First-principles data

crystal, theory, remark, "adsorption energy of the adatom attached to the step from the lower terrace, free-atom reference (negative = bound) [eV]"
a single Ta adatom at a B step (with a triangular microfacet) of Cu(111), r²SCAN+rVV10, "this method missed its lab check on metal adatoms; the adatom is metastable, as it's lower once it enters or rearranges the surface; functionals disagree on its spin", -5.497